Simulation summary

Q: What does r2SCAN give for Mg3Ni2Ir3B [P-62m]?
A: The K0 is 177 GPa.

Task: estimate the r2SCAN result for Sr2RhNbO6 [Fm-3m].
Answer: K0 186 GPa